Computed values

formula & symmetry & system & theory & remark & result \\
\hline
SiSSe & Cmmm & at 2 GPa & r2SCANh & - & computed energy gap 2.96 eV \\
Be2SSe & P-4m2 & +2% biaxial strain in the (100) plane, other dimensions held & DFT-LDA & - & computed smallest direct gap 2.607 eV \\
NaCaScF6 & No. 143 & - & vdW-DF2 & without LO-TO splitting & maximum zone-center phonon frequency (no LO-TO splitting) 425 cm⁻¹ \\
Rb2SnCl2I4 & No. 12 & - & PET-OMat-S (machine-learned potential) & - & formation energy per atom -1.22 eV atom⁻¹ \\